Computed values

OH-terminated α-cristobalite SiO2(101) with 4.9 single Si-OH groups per nm², band of the antisymmetric Ge-O stretch of OH bonded to Ge (one mode per cell) at the reacting site before the step Ge-O-H* + Hf(NMe2)4 → Ge-O-Hf(NMe2)3* + HNMe2 (earlier: GeCl4 binds at O-H and loses Cl as HCl, then H2O replaces the grafted group's Cl with OH, releasing HCl (three times)), 1.6 nm² cell by GGA-PBEsol → mean bond distance of the stretching bonds 1.750 angstrom
Si(100)-(2×1), with one H on each dimer atom, band of the C-C stretch of CH3 bonded to C (mixed with the rock of CH3 bonded to C; the 3rd highest in wavenumber of 3 such; 4 modes per cell) at the reacting site after the step Si-H* + Hf(NEt2)4 → Si-Hf(NEt2)3* + HNEt2, 1.2 nm² cell by r2SCAN+rVV10 (remark: the product may have lower forms) → mean bond distance of the stretching bonds 1.521 angstrom, Cartesian interatomic force constant along the bond 18.1 eV/Å², relative contribution of the named vibration to the band 39 %